Computed values

With DFT (r2SCAN), we obtain for the undissociated screw dislocation in cubic Si (elemental silicon) (space group Fd-3m) (b = 1/2⟨110⟩, line direction ⟨110⟩, lowest-energy core found, periodic dislocation dipole, core separation 19 Å) (remark: not checked against measurements) a smallest Si-Si bond distance in the core region of 2.28 Å and a max. Si-Si bond length (dislocation core) of 2.48 Å.